CaBiO2I(100) (I4mm), 9.9 Å film
functional: MACE-MPA-0 (machine-learned potential)
surface energy: 0.64 J/m²